formula & case & functional & remark & Ea from the adsorbed state [eV] & TS energy relative to separated reactants [eV] & energy of the adsorbed products relative to the separated reactants [eV] & energy of the separated products relative to the separated reactants [eV] & desorption energy of the gaseous by-product [eV] \\
\hline
hydroxylated m-ZrO2(-111) slab carrying 4.5 bridging OH per nm² & reaction C6H6N* + H2 → aniline + H* at a full inhibitor layer of aniline (bound by aniline + OH* → C6H6N* + H2O; 2.3 per nm²), supercell area of 1.33 nm² & r2SCAN+rVV10 & this method missed its lab check on layers' densities and losses & 0.84 & 0.76 & 0.54 & 1.78 & 1.25 \\